Simulation summary

A Cd_Ga-V_P pair in zinc-blende GaP (lowest formation energy configuration for each q) was studied in HSE06 (remark: it may have changed its form; not checked against measurements), where its change in formation energy at +2% biaxial strain in the (001) plane in the most favourable orientation (charge -1, Fermi level at the valence band top) equals -96 meV.
A Se_Si-Te_Si pair in diamond cubic Si (Fd-3m, No. 227) (lowest formation energy configuration for each q) was studied in HSE06 (remark: a charge isn't stable at this strain), where its change in formation energy at +2% biaxial strain in the (001) plane in the most favourable orientation (charge 0) equals -377 meV.